Calculated properties

low-density amorphous InGaZnO4 (5.24 g/cm³), In atom (with a share of the trapped electrons; neighbours O at 2.11, 2.12, 2.15 and 2.42 Å; nearest metal Zn at 2.73 Å; 1.71 Å from the defect) at an O vacancy (charge 0; the missing O was bonded to 2 In and 2 Zn; nearest metals In at 1.7 Å, Zn at 1.9 Å, In at 2.1 Å, Zn at 2.1 Å and Ga at 3.4 Å) / r2SCAN (remark: such values missed their lab check, which had only other elements; a learned potential made the glass) / quadrupole coupling C_Q of ¹¹⁵In: -269 MHz / field-gradient asymmetry η: 0.50